Simulation summary

Calculations on an O atom (in O2; bonded to O, and to C of the surface) of reacted O3 (split into CH3O (with CH3 from the slab, with no bond to the surface) and O2 (on C and Si)) on amorphous SiO2 with 4.1 Si-CH3 per nm² (coverage 0.69 per nm²) with r²SCAN+rVV10 (remark: one small patch, and a learned potential made the glass; other products may be lower) yield an O–O bond length of 1.48 Å, an O(adsorbate)-C(surface) bond distance of 1.44 Å and a height z (z = 0 at the top heavy atom of the adsorbate-free surface) of -0.6 Å.

Calculations on an O vacancy with added Cl near the interface of amorphous SiO2 on amorphous InGaZnO4 (1.6 Å into the amorphous SiO2 from interface 1) with HSE06 (remark: one site in one model; a nearby site is lower; a lower state of another sort isn't counted; includes a wider rearrangement of the stack; not checked against measurements) yield a Cl binding energy at fixed charge state q = +1 (free-atom reference, positive = bound) of 5.88 eV.